Ba2Cl3F (Pmc21) by PBE+D3(BJ) → energy of mixing from BaF2 and BaCl2 in the Pnma structure 6.699 meV/atom